Calculated properties

When Mg at the [1-10]-tilt Σ11 (113) symmetric grain boundary in fcc Al (substituting for Al, 1.08 solute atoms per nm²) is calculated with DFT-r2SCAN, the smallest distance between an magnesium atom and any aluminum atom is 2.88 Å and the dilation normal to the GB plane relative to the clean GB is 0.04 Å.
We ran r2SCAN + T-matrix and Boltzmann transport on arsenic replacing selenium (As(Se)) in ZnSe (charge -1, no free-carrier scattering, 1e20 defects/cm³) (remark: this method missed its lab check on dopants that give free carriers; the defect's scattering is probably a little low; the change in the bonds probably reaches beyond the atoms calculated) and found that its average rate of phonon scattering by defects at 0.5 THz from bond-stiffness changes alone is 0.0013 ns⁻¹, its average rate of phonon scattering by defects at 1 THz from bond-stiffness changes alone is 0.057 ns⁻¹, its average rate of phonon scattering by defects at 1.5 THz from bond-stiffness changes alone is 1.5 ns⁻¹, its average rate of phonon scattering by defects at 2 THz from bond-stiffness changes alone is 15 ns⁻¹ and its average rate of phonon scattering by defects at 3 THz from bond-stiffness changes alone is 15 ns⁻¹.
We ran r2SCAN on HSE06 geometries on the aluminum–nitrogen complex (Al(Zr)–N(O)) in ZrHfO4 (Pc, no. 7) (polar orthorhombic phase, Hf and Zr in alternate (001) planes, charge +3, spin 1/2, on the O site with 1 Hf and 2 Zr at a mean 2.11 Å, about C1 symmetry, nucleus: Hf with 7 O at 2.06 to 2.30 Å, 3.1 Å from the atom with the most spin) and found that its Voronoi spin population of the atom is 0.011 electrons.
When an O vacancy with 2 N in place of 2 O beside it near the interface of amorphous Al2O3 on monolayer MoS2 (1.5 Å into the amorphous Al2O3 from interface 1) is calculated with HSE06+D3(BJ) (remark: one site in one model; its depth differs with its charge; this method missed its lab check), the a_iso (14N, atom with the most spin, q = +3) is 32.7 MHz.
We ran r2SCAN ΔSCF on r2SCAN+rVV10 geometries on a Cl atom (bonded to Hf of the surface) of reacted SiMeCl3 (split into CH3Cl2Si (on O) and Cl (on Hf)) on a-HfO2 (6.7 OH/nm²) (coverage 0.84 per nm²) (remark: not checked against measurements; one small patch, and a learned potential made the glass; other products may be lower) and found that its core-level Cl 2p3/2 binding-energy shift (relative to Cl bonded to Si in gaseous SiMeCl3) is -4.15 eV, its initial-state part of the Cl 2p3/2 shift (relative to Cl bonded to Si in gaseous SiMeCl3) is -2.65 eV and its final-state (screening) part of the Cl 2p3/2 shift (relative to Cl bonded to Si in gaseous SiMeCl3) is -1.50 eV.
We ran harmonic transition-state theory on optB88-vdW//rev-vdW-DF2 on the dissociation of adsorbed CH2C into adsorbed CHC and H on the Si/Ti-terminated Ti5Si3(0001) surface (remark: the same calculation in rev-vdW-DF2 missed its lab check on barriers; the program warned about an electronic state; an adsorbed atom has sunk below the surface) and found that its log10 of the forward rate coefficient in s⁻¹ at 200 °C is 8.5, its log10 of the forward rate coefficient in s⁻¹ at 300 °C is 9.3 and its log10 of the forward rate coefficient in s⁻¹ at 400 °C is 9.9.
We ran harmonic transition-state theory on r2SCAN+rVV10//rev-vdW-DF2 on Si3H8* → SiH3SiHSiH3* + H* over RuSi(110) in the CsCl structure type, Ru/Si-terminated, carrying 6.2 CO/nm² (0.97 nm² cell) (remark: the same calculation in rev-vdW-DF2 missed its lab check on clean surfaces' barriers; it may split as it lands; the barrier may be too high, as the path starts above the reactants' lowest state) and found that its log10 of the forward rate coefficient in s⁻¹ at 200 °C is 3.7, its log10 of the forward rate coefficient in s⁻¹ at 300 °C is 5.3 and its log10 of the forward rate coefficient in s⁻¹ at 400 °C is 6.5.
When the Cu/o-Hf0.5Zr0.5O2/Cu stack in short circuit ((001)-oriented Pca2_1 film, (110)-oriented metal) (8 cation planes thick, ordered alloy, fcc Cu strained to fit the film, abrupt single-domain model, polarization counted from cubic fluorite) is calculated with r2SCAN+rVV10 (remark: the same calculation in HSE06 missed its lab check), the EC − EF at the interface that the polarisation points towards is 2.26 eV.
We ran DFT-HSE06 on the nitrogen–vacancy complex (N(O)–V(O)) in cubic Y2O3 (charge 0, spin 1/2, about C1 symmetry, nucleus: Y with 5 O at 2.18 to 2.27 Å, 4.21 Å from the atom with the most spin) and found that its Voronoi spin population of the atom is 0.200 electrons, its s-orbital spin population in the atom's PAW sphere is 0.011 electrons, its p-orbital spin population in the atom's PAW sphere is 0.040 electrons, its d-projected spin magnetization within the atom's PAW sphere is 0.040 electrons and its f-electron spin density integrated over the atomic PAW sphere is 0.003 electrons.
We ran DFT-r2SCAN on an Rh atom dissolved interstitially in amorphous La2Si2O7 (charge -1, mean over cells' lowest sites) (remark: this method missed its lab check; a learned potential made the glass) and found that its nearest-neighbour distance from Rh is 2.04 Å.
We ran optB88-vdW//rev-vdW-DF2 on IrF6 adsorbed on Ir(211) precovered with 7.3 O per nm² (1.09 nm² cell) (remark: the same calculation in rev-vdW-DF2 missed its lab check on clean surfaces; the layer rearranges into a higher form than its reference, and a lower one may exist; an adsorbed state may be short-lived; it binds differently on the clean surface) and found that its change in E_ads with respect to the pristine surface (positive = less strongly bound) is 1.32 eV.
When BAs (F-43m) with a substitutional carbon concentration of 2.3×10²¹ cm⁻³ (6.25% of the arsenic sublattice) (periodic array of neutral dopants, at the undoped r2SCAN lattice, no spin-orbit coupling) is calculated with HSE06 on r2SCAN geometries (remark: not checked against measurements), the doped-to-undoped band velocity ratio at the Fermi surface, corrected for supercell band folding is 1, the unfolded-band spectral weight at kF is 95 %, the site-projected band weight on C (Fermi surface) is 2.7 % and the site-projected band weight at the Fermi surface (replaced atom, before doping) is 3.5 %.
We ran DD-r2SCAN on a substitutional technetium impurity (Tc(Si)) in Si (net spin 1 μB at charge 0 and 0 μB at charge -1) (remark: from an extrapolated curve; such barriers missed their lab check, and real ones can be far lower) and found that its ΔEb for hole capture, q = -1 (classical, from potential energy curves along the configuration coordinate) is 0.65 eV.
We ran r2SCAN+rVV10//rev-vdW-DF2 on CF2(a) → CF(a) + F(a) on the Rh(100) facet (remark: not checked against measurements) and found that its surface reaction energy ΔE, each adsorbate in its own cell is -1.04 eV.
We ran TASK on r2SCAN geometries on wurtzite CdS, space group P6₃mc (No. 186), doped with Br at 2.78% of the S sites (5.5×10^20 cm^-3) (periodic array of neutral dopants, at the undoped r2SCAN+rVV10 lattice, no spin-orbit coupling) (remark: the same calculation in HSE06 missed its lab check) and found that its theoretical change in the gap between the host-like VBM and CBM on doping is -0.054 eV.
We ran LDA on r2SCAN geometries on 1/3[2-1-10](01-10) slip in hexagonal SnCo (P6/mmm, no. 191) (between atomic planes 1.51 Å apart) (remark: not checked against measurements) and found that its unstable stacking energy, atoms relaxed only perpendicular to the fault plane is 1454 mJ/m².
We ran harmonic transition-state theory on RPBE//rev-vdW-DF2 on the surface step MoF6* + H* → MoF5* + HF* on the Si-terminated (112) surface of tetragonal MoSi2 with 7.3 pre-adsorbed H per nm² (1.24 nm² cell) (remark: the layer rearranges into a higher form than its reference, and a lower one may exist; a ligand has nearly left the adsorbed molecule; a lower path, on which other bonds change too, may exist; may be too fast, as any rise to the separated fragments isn't counted) and found that its log10(kf/s⁻¹) at 200 °C, per site at unit coverages is -10.7, its log10(kf/s⁻¹) at 300 °C, per site at unit coverages is -6.4 and its log10(kf/s⁻¹) at 400 °C, per site at unit coverages is -3.3.
When one impact of a neutral 35 eV Ar atom on bare Si0.5Ge0.5(100)-p(2×2) with asymmetric dimers (incident along the normal, on a line that passes 0.80 Å from Ge at the top and 1.81 Å from Ge 1.5 Å below the top, slab at 0 K, depths below the host's highest atom, negative above it) is calculated with r2SCAN molecular dynamics (remark: one trajectory, not a mean), the slab KE at t = 1 fs is 0.00 eV, the slab KE at t = 6 fs is 0.00 eV, the slab KE at t = 11 fs is 0.00 eV, the slab KE at t = 16.2 fs is 0.07 eV, the slab KE at t = 21.8 fs is 1.95 eV and the slab KE at t = 23.1 fs is 3.83 eV.
When oxygen vacancy in amorphous gallium–zinc oxide (Ga:Zn atomic ratio 5:1) (174-atom sample no. 1) is calculated with DD-PBE0 + transition-state theory with r2SCAN prefactors (remark: a learned potential made the glass; not checked against measurements; corrected for the glass's own relaxation; a lower path may be missing), the common logarithm of the pre-exponential diffusion constant D₀ in cm² s⁻¹, charge state +2, 100 to 400 °C is -1.7.
We ran rev-vdW-DF2 on CH3CH2O adsorbed on Ru(0001) precovered with 5.9 CH3 per nm² (1.02 nm² cell) (remark: this method missed its lab check on clean surfaces) and found that its reaction energy to form it from the gases CH4, H2O and H2 is 1.05 eV and its change in E_ads with respect to the pristine surface (positive = less strongly bound) is 0.35 eV.
We ran r2SCAN ΔSCF on r2SCAN+rVV10 geometries on a C atom (in C12H33HfN4; bonded to 3 H and C; C-C 1.52 Å) of reacted Hf(NEtMe)4 (turned into C12H33HfN4 (with H from the slab, on O)) on a-SiO2 (4.1 OH/nm²) (coverage 0.69 per nm²) (remark: not checked against measurements; one small patch, and a learned potential made the glass; the surface is metastable, as it has a lower form; other products may be lower) and found that its C 1s XPS chemical shift with respect to C bonded to 3 H and one C in gaseous tetrakis(ethylmethylamido)hafnium is 0.03 eV.
We ran HSE06 on r2SCAN geometries on an O atom (bonded to 2 In, 1 Ga and 1 Zn at 1.92 to 2.27 Å) in a-In–Ga–Zn–O with cation ratio In:Ga:Zn = 1:4:1 (defect-free, quenched sample 7) (remark: such values missed their lab check; a learned potential made the glass) and found that its ¹⁷O quadrupolar coupling constant C_Q is -3.81 MHz.
We ran RPBE on substitutional Cu on Ta sites at the (10-12) twin boundary of WC-type TaN (one solute atom per 0.69 nm²) (remark: not checked against measurements) and found that its E_seg at the most stable segregation site, relative to a substitutional site in bulk TaN (negative if bound) is -1.71 eV.
When Na on Bi's site in rhombohedral Bi2Te3 (R-3m) is calculated with DD-RSH-CAM, the minimum Na–Te interatomic distance in charge state -2 is 3.13 Å and the sodium displacement from the lattice site in the -2 charge state is 0.02 Å.
When scission of surface-bound SiH3N(CH3)2 into surface-bound N(CH3)2 and SiH3 on Mo(111) is calculated with RPBE//rev-vdW-DF2 (remark: not checked against measurements), the surface reaction energy ΔE, each adsorbate in its own cell is -1.24 eV.
We ran rev-vdW-DF2//r2SCAN+rVV10 on the etch reaction Ni(s) + 2 HCl(g) + N2H4(g) → NiCl2(N2H4)(g) + H2(g) of bulk Ni (Fm-3m) (remark: only r2SCAN+rVV10 has a lab check's verdict) and found that its ΔE_rxn per atom removed (overall reaction) is 0.27 eV.
We ran LAK on r2SCAN geometries on bulk GaSb (F-43m) in which 1.56% of the gallium sites are occupied by beryllium (impurity density 2.7×10²⁰ cm⁻³) (periodic array of neutral dopants, at the undoped r2SCAN+rVV10 lattice, no spin-orbit coupling) (remark: not checked against measurements) and found that its Fermi level position below the valence band maximum is 0.162 eV and its Fermi level position below the conduction band minimum is 0.930 eV.
We ran LAK on r2SCAN geometries on a Zn atom (bonded to 4 O; 3.51 Å from the defect) at an O vacancy holding one H (charge -1; as H on metal; the missing O was bonded to 1 In and 3 Zn; nearest metals Zn at 1.9 Å, Zn at 2.0 Å, Zn at 2.1 Å, In at 2.6 Å and Zn at 3.1 Å) in amorphous In-Zn-O with In:Zn = 1:5 (remark: such values missed their lab check; a learned potential made the glass; metals trap two of the electrons, and in HSE06 such forms are almost never as stable as charge +1) and found that its zinc-67 quadrupolar coupling C_Q is 19.4 MHz.
We ran DFT-HSE06 on monoclinic (P21/c) ZrO2 with Sc on 3.12% of the cation sites and H on 1.56% of the anion sites (stress-free, one quasi-random Zr31ScO63H cell) (remark: not checked against measurements) and found that its direction-averaged optical permittivity is 4.51.
When the aqueous cleavage of the Sn-O bond of Sn(OH)3-OGa(OH)2(H2O) (a cluster model of an oxide of In, Ga, Zn or Sn, such as IGZO or ITO) by HF with H3O⁺ (3 further explicit waters, etchant at 1 mol/L, its parts already together, a path on which the metal first binds the new group) is calculated with PBE0-D3(BJ)/SMD//B3LYP-D4 (remark: this method missed its lab check; the metal has fewer neighbors than in many solids, so may react far more easily than its film; the metal may hold too few waters; ωB97M-V's barriers on metals are below measured ones; forms with a further bridge, which can be much lower, were left out), the ΔG‡(25 °C, largest rise from reactants or any earlier minimum) is 53.8 kJ mol⁻¹ and the log10 of the pseudo-first-order Eyring rate constant per bond in s⁻¹ at 25 °C and 1 mol/L preassociated etchant is 3.4.
We ran DFT-HSE06 on an O vacancy with added H and Cl near the interface of SiO2 on Si0.75Ge0.25(001) strained to Si (0.3 Å into the Si0.75Ge0.25 from interface 1) (remark: one site in one model) and found that its net spin moment, q = 0 is 0.00 Bohr magnetons.
We ran DFT-PBEsol on Cu migration by the vacancy mechanism in zinc-blende ZnS (F-43m) (path: the lowest for long-range travel, on Zn's site, paired with a vacancy of Zn, charge -3) (remark: the pair may not be bound; not checked against measurements) and found that its Em is 1.15 eV, its volume of migration, defined as +∂Em/∂p is -0.9 Å³, its lowest slope of migration energy vs. tensile biaxial strain in the (001) plane among hop orientations is -32 meV/%, its strain derivative of the migration barrier for biaxial strain in the (001) plane (tensile positive), maximum over orientations is 75 meV/%, its lowest (signed) strain coefficient of the migration energy among orientations, under uniaxial tension along [110] is -16 meV/% and its (∂Em/∂ε)_max over orientations, uniaxial stress along [110], tension positive is 53 meV/%.